Calculated properties

r2SCAN meta-GGA gives Li5SbSe4 (Immm) a hole mass (along a) of 0.25 m_e and a hole mass (along b) of 0.32 m_e. r²SCAN+rVV10 gives beta-CuH4P2O4 a hole mass (along a) of 4.6 m_e and a hole mass (along b) of 6.9 m_e. r2SCAN meta-GGA gives MgHfN2 (R-3m) a hole mass (in the ab plane) of 0.71 m_e and a hole mass (along c) of 1.1 m_e. r2SCAN meta-GGA gives CsRb3Os2O8 (P-3m1) a hole mass (in the ab plane) of 15 m_e. r²SCAN+rVV10 predicts that C6H18Cl4P2Re (P21/c) has a hole mass (at 5° from a) of 9.9 m_e. r2SCAN meta-GGA gives Ba3SrSn2 (Ibam) a hole mass (along a) of 0.29 m_e, a hole mass (along c) of 0.32 m_e and a hole mass (along b) of 1.1 m_e. r2SCAN meta-GGA predicts that the francium indium hydride FrInH4 (I41/amd) has a hole mass (in the ab plane) of 1.6 m_e and a hole mass (along c) of 1.7 m_e. r²SCAN+rVV10 predicts that C7H7ClCoN2O4 (C2/c) has a hole mass (at 2° from c) of 7.0 m_e.